DFT (LDA) predicts that Ce-substituted Pca2₁ HfO$_{2}$, 6.25% of cation sites ((001) film at 0% biaxial strain, one quasi-random Hf30Ce2O64 cell, uniform polarization reversal through the tetragonal structure) (remark: not checked against measurements) has a switching barrier of 66.7 meV per formula unit, an energy of the reversed state relative to the start, with the dopants left in place of 3.1 meV per formula unit and a spontaneous polarization (half the charge switched along c) of 53.9 μC/cm².
HSE06 on r²SCAN+rVV10 geometries gives Pca21-phase Hf$_{0.5}$Zr$_{0.5}$O$_{2}$ doped with 6.25% Al and 3.12% Ce (cation-site basis) and containing 1.56% compensating O vacancies (O-site basis) (stress-free, one quasi-random Zr15Hf14Al2CeO63 cell, uniform polarization reversal through the tetragonal structure) (remark: not checked against measurements; the tetragonal structure is distorted) a switching barrier of 26.9 meV per formula unit.
DFT (LDA) predicts that Zn-substituted wurtzite GaN, 6.25% on cation sites, with 2.08% of N sites vacant to compensate (stress-free, one quasi-random Ga45Zn3N47 cell, uniform polarization reversal through the layered hexagonal structure) (remark: not checked against measurements) has a switching barrier of 438.1 meV per formula unit and an energy of the reversed state relative to the start, with the dopants left in place of 11.2 meV per formula unit.
DFT (LDA) predicts that wurtzite Al$_{0.75}$Sc$_{0.25}$N containing 8.33 at.% boron relative to total cations ((0001) film at -2% biaxial strain, one quasi-random Al32Sc12B4N48 cell, uniform polarization reversal through the layered hexagonal structure) (remark: not checked against measurements) has a switching barrier of 261.7 meV per formula unit and an energy of the reversed state relative to the start, with the dopants left in place of -16.3 meV per formula unit.
HSE06 on r²SCAN+rVV10 geometries predicts that Mg-Nb co-doped wurtzite GaN with 8.33% Mg and 4.17% Nb on the cation sites (stress-free, one quasi-random Ga42Mg4Nb2N48 cell, lowest unconstrained path found for polarization reversal in 48 formula units) (remark: not checked against measurements) has a switching barrier of 102.1 meV per formula unit.
HSE06 on r²SCAN+rVV10 geometries predicts that Zn-substituted wurtzite AlN, 12.5% on cation sites, with 4.17% of N sites vacant to compensate (stress-free, one quasi-random Al42Zn6N46 cell, lowest unconstrained path found for polarization reversal in 48 formula units) (remark: not checked against measurements) has a switching barrier of 74.8 meV per formula unit.
DFT (r2SCAN) gives wurtzite AlN containing 41.7 at.% gadolinium relative to total cations (stress-free, one quasi-random Al28Gd20N48 cell, uniform polarization reversal through the layered hexagonal structure) (remark: not checked against measurements) a switching barrier of 202.6 meV per formula unit and an energy of the reversed state relative to the start, with the dopants left in place of -7.6 meV per formula unit.
r²SCAN+rVV10 gives Zn-Nb co-doped wurtzite GaN with 4.17% Zn and 2.08% Nb on the cation sites (stress-free, one quasi-random Ga45Zn2NbN48 cell, lowest unconstrained path found for polarization reversal in 48 formula units) (remark: not checked against measurements) a switching barrier of 116.6 meV per formula unit.
DFT (LDA) gives wurtzite GaN with Y on 33.3% of the cation sites ((0001) film at +1% biaxial strain, one quasi-random Ga32Y16N48 cell, uniform polarization reversal through the layered hexagonal structure) (remark: not checked against measurements) a switching barrier of 280.0 meV per formula unit and an energy of the reversed state relative to the start, with the dopants left in place of -0.2 meV per formula unit.
DFT (LDA) gives HfO$_{2}$:Ca (Pca2₁, 3.12% cation-site substitution, 1.56% of O sites vacant for charge balance) ((111) film at -3% biaxial strain, one quasi-random Hf31CaO63 cell, lowest unconstrained path found for polarization reversal in 32 formula units) (remark: not checked against measurements; the path passes a structure below both polar states) a switching barrier of 23.2 meV per formula unit.
DFT (r2SCAN) gives Zn-Si co-doped wurtzite GaN with 8.33% Zn and 8.33% Si on the cation sites (stress-free, one quasi-random Ga40Zn4Si4N48 cell, uniform polarization reversal through the layered hexagonal structure) (remark: not checked against measurements) a switching barrier of 468.3 meV per formula unit, an energy of the reversed state relative to the start, with the dopants left in place of 0.7 meV per formula unit and a spontaneous polarization (half the charge switched along c) of 135.0 μC/cm².
DFT (PBEsol) predicts that Ca-Si co-doped wurtzite AlN with 4.17% Ca and 4.17% Si on the cation sites (stress-free, one quasi-random Al44Ca2Si2N48 cell, uniform polarization reversal through the layered hexagonal structure) (remark: not checked against measurements) has a switching barrier of 210.3 meV per formula unit, an energy of the reversed state relative to the start, with the dopants left in place of 2.5 meV per formula unit and a spontaneous polarization (half the charge switched along c) of 132.5 μC/cm².
DFT (PBEsol) predicts that cation-codoped polar orthorhombic ZrO$_{2}$ containing In (3.12% of cation sites) and Ta (3.12% of cation sites) (stress-free, one quasi-random Zr30InTaO64 cell, uniform polarization reversal through the tetragonal structure) (remark: not checked against measurements) has a switching barrier of 41.1 meV per formula unit, an energy of the reversed state relative to the start, with the dopants left in place of -0.7 meV per formula unit and a spontaneous polarization (half the charge switched along c) of 54.2 μC/cm².
HSE06 on r²SCAN+rVV10 geometries predicts that Hf$_{0.5}$Zr$_{0.5}$O$_{2}$:Sm (Pca2₁, 6.25% cation-site substitution, 1.56% of O sites vacant for charge balance) (stress-free, one quasi-random Hf15Zr15Sm2O63 cell, lowest unconstrained path found for polarization reversal in 32 formula units) (remark: not checked against measurements) has a switching barrier of 38.9 meV per formula unit.
DFT (r2SCAN) gives ZrO$_{2}$:Y (Pca2₁, 6.25% cation-site substitution, 1.56% of O sites vacant for charge balance) ((001) film at -2% biaxial strain, one quasi-random Zr30Y2O63 cell, uniform polarization reversal with the polar and spacer layers swapping roles) (remark: not checked against measurements) a switching barrier of 36.8 meV per formula unit, an energy of the reversed state relative to the start, with the dopants left in place of 21.9 meV per formula unit and a spontaneous polarization (half the charge switched along c) of 51.9 μC/cm².
DFT (LDA) predicts that Mg-Hf co-doped wurtzite AlN with 8.33% Mg and 8.33% Hf on the cation sites (stress-free, one quasi-random Al40Mg4Hf4N48 cell, uniform polarization reversal through the layered hexagonal structure) (remark: not checked against measurements) has a switching barrier of 118.9 meV per formula unit, an energy of the reversed state relative to the start, with the dopants left in place of 4.1 meV per formula unit and a spontaneous polarization (half the charge switched along c) of 124.6 μC/cm².
DFT (r2SCAN) gives wurtzite GaN containing 16.7 at.% boron relative to total cations ((0001) film at +3% biaxial strain, one quasi-random Ga40B8N48 cell, uniform polarization reversal through the layered hexagonal structure) (remark: not checked against measurements) a switching barrier of 357.0 meV per formula unit and an energy of the reversed state relative to the start, with the dopants left in place of 7.9 meV per formula unit.
DFT (r2SCAN) predicts that Ge-substituted Pca2₁ Hf$_{0.5}$Zr$_{0.5}$O$_{2}$, 3.12% of cation sites (stress-free, one quasi-random Zr16Hf15GeO64 cell, uniform polarization reversal with the polar and spacer layers swapping roles) (remark: not checked against measurements; another path to the same state is lower) has a switching barrier of 51.5 meV per formula unit.
DFT (r2SCAN) gives polar orthorhombic (Pca21) Hf0.5Zr0.5O2 with Ti on 6.25% of the cation sites ((001) film at +1% biaxial strain, one quasi-random Hf15Zr15Ti2O64 cell, lowest unconstrained path found for polarization reversal in 32 formula units) (remark: not checked against measurements; the path passes a structure below both polar states) a switching barrier of 8.9 meV per formula unit.
r²SCAN+rVV10 predicts that anion-doped polar o-HfO$_{2}$ with 6.25% of the anion sites occupied by N and 3.12% of the O sites vacant as charge compensation (stress-free, Hf32O58N4 cell, uniform polarization reversal with the polar and spacer layers swapping roles) (remark: not checked against measurements) has a switching barrier of 58.0 meV per formula unit, an energy of the reversed state relative to the start, with the dopants left in place of 36.2 meV per formula unit and a spontaneous polarization (half the charge switched along c) of 46.9 μC/cm².
DFT (LDA) gives Ce-substituted Pca2₁ HfO$_{2}$, 3.12% of cation sites (stress-free, one quasi-random Hf31CeO64 cell, uniform polarization reversal with the polar and spacer layers swapping roles) (remark: not checked against measurements; another path to the same state is lower) a switching barrier of 130.1 meV per formula unit.
r²SCAN+rVV10 predicts that wurtzite GaN containing 8.33 at.% lutetium relative to total cations (stress-free, one quasi-random Ga44Lu4N48 cell, uniform polarization reversal through the layered hexagonal structure) (remark: not checked against measurements) has a switching barrier of 415.9 meV per formula unit, an energy of the reversed state relative to the start, with the dopants left in place of 0.1 meV per formula unit and a spontaneous polarization (half the charge switched along c) of 128.7 μC/cm².
DFT (LDA) predicts that cation-codoped polar orthorhombic Hf$_{0.5}$Zr$_{0.5}$O$_{2}$ containing Y (12.5% of cation sites) and Nb (12.5% of cation sites) (stress-free, one quasi-random Hf12Zr12Y4Nb4O64 cell, lowest unconstrained path found for polarization reversal in 32 formula units) (remark: not checked against measurements) has a switching barrier of 25.3 meV per formula unit.
DFT (PBEsol) predicts that wurtzite Al$_{0.83}$Sc$_{0.17}$N containing 8.33 at.% gadolinium relative to total cations (stress-free, one quasi-random Al36Sc8Gd4N48 cell, lowest unconstrained path found for polarization reversal in 48 formula units) (remark: not checked against measurements) has a switching barrier of 61.3 meV per formula unit.